Computed values

CoIrW in Imm2 by HISS (remark: doubtful: it relaxed to a cell whose proportions differ from the given one's by over 8%) => volume 13.8 Å³/atom